First-principles data

With HISS, we obtain for the (001) facet of orthorhombic MnNi5Zn6 (Immm) (thickness t = 11.3 Å) a calculated bandgap of 0.0 eV.
Calculations on the (11-20) facet of trigonal PbMn2O6 (P-31m) (thickness t = 9.8 Å) with HSE06 hybrid DFT (remark: not the ground state) yield a calculated bandgap of 0.0 eV.
With HSE06 hybrid DFT, we obtain for the (101) surface of NbAu4 (I4/m) (10.5 Å film) a calculated bandgap of 0.0 eV.
Calculations on a (010) film of PtNi2 (about 11 Å thick, with Pd for the outermost Ni) with HSE06 hybrid DFT yield a calculated bandgap of 0.0 eV.
Calculations on the (11-20) facet of NiAs-type titanium(II) selenide (P63/mmc) (thickness t = 6.7 Å) with r²SCAN+SOC yield a calculated bandgap of 0.0 eV.
With HSE06 hybrid DFT, we obtain for the (010) surface of Bi2InS4Cl (C2/m) (3.9 Å film) a calculated bandgap of 3.3 eV.
Calculations on a (100)-oriented film of TaWMo (~13 Å thick) with HSEsol+SOC yield a calculated bandgap of 0.0 eV.
Calculations on trigonal Ce2O2S (P-3m1) with HSE06 hybrid DFT (remark: doubtful) yield a calculated bandgap of 1.8 eV.
Calculations on Hf2NbGe2 (P4/mbm) with optB88-vdW yield a calculated bandgap of 0.0 eV.
With MS0, we obtain for monoclinic RbAuSeS2 (C2/c) a calculated bandgap of 2.1 eV.
With HSE06 hybrid DFT, we obtain for the (110) surface of MgIr2In (Fm-3m) (11.1 Å film) a calculated bandgap of 0.0 eV.
With optPBE-vdW, we obtain for a (100) film of ZrMo4 (about 7 Å thick ({210} on the underlying cubic axes)) a calculated bandgap of 0.0 eV.
Calculations on the (010) surface of CdZnO2 (Cmc21) (6.3 Å film) with DFT (PBEsol) yield a calculated bandgap of 0.4 eV.
With r2SCAN meta-GGA, we obtain for trigonal Ga6SbAs5 (P31m) a calculated bandgap of 0.6 eV.
With r2SCAN meta-GGA, we obtain for the (10-11) facet of rhombohedral Ni2AuIn4 (R-3m) (thickness t = 10.7 Å) a calculated bandgap of 0.0 eV.
With HISS+SOC, we obtain for the (100) facet of monoclinic Sc2In3GaN6 (C2/m) (thickness t = 4.8 Å) (remark: doubtful: so small a gap may close between the k-points) a calculated bandgap of 0.0 eV.
Calculations on a (110)-oriented film of VMnAl2 (around 12 angstroms thick, outermost aluminum swapped out for gallium) with DFT (PBEsol) (remark: doubtful) yield a calculated bandgap of 0.0 eV.
Calculations on tetragonal LaIrSbO (P4/nmm) with HSEsol+SOC yield a calculated bandgap of 0.0 eV.
With r2SCAN meta-GGA, we obtain for Ti2Si (P-62m) a calculated bandgap of 0.0 eV.
Calculations on the (101) facet of tetragonal Zr4GeSi (P4/mcc) (thickness t = 4.1 Å) with HISS yield a calculated bandgap of 0.0 eV.
With HSE06 hybrid DFT, we obtain for the (10-10) facet of hexagonal MgPtSn (P-62m) (thickness t = 17.2 Å) a calculated bandgap of 0.0 eV.
With mBEEF, we obtain for the (11-20) surface of YTlGeBr6 (P312) (14.4 Å film) a calculated bandgap of 3.8 eV.
Calculations on the (10-10) surface of Pd3Ni3Ge2Si (P-62m) (16.1 Å film) with HSE06 hybrid DFT yield a calculated bandgap of 0.0 eV.
Calculations on the (100) facet of tetragonal Pt4Pd4Bi (I4/mmm) (thickness t = 16.9 Å) with BEEF-vdW yield a calculated bandgap of 0.0 eV.
Calculations on orthorhombic Ba3SrPd2Ag6Ga8 (Fmm2) with HSE06 hybrid DFT yield a calculated bandgap of 0.0 eV.
With DFT-LDA, we obtain for the (110) facet of monoclinic Ti2RhS4 (C2/m) (thickness t = 9.7 Å) a calculated bandgap of 0.0 eV.
With r2SCAN meta-GGA, we obtain for Nb4IrRhAl6 (P-3m1) a calculated bandgap of 0.0 eV.
With HISS, we obtain for the (001) facet of orthorhombic YZn2Ge2 (Cmcm) (thickness t = 6.0 Å) a calculated bandgap of 0.0 eV.
With HSE06 hybrid DFT, we obtain for monoclinic Nb2Al3 (C2/m) a calculated bandgap of 0.0 eV.
With MS-PBEl, we obtain for the (010) surface of HfAu5 (Cmmm) (12.0 Å film) a calculated bandgap of 0.0 eV.
Calculations on rhombohedral KNaLiAu3P2 (R3m) with HSE06 hybrid DFT (remark: doubtful) yield a calculated bandgap of 0.5 eV.
With HSE06 hybrid DFT, we obtain for the (110) facet of tetragonal Zr4FeGa (P4/mcc) (thickness t = 9.1 Å) a calculated bandgap of 0.0 eV.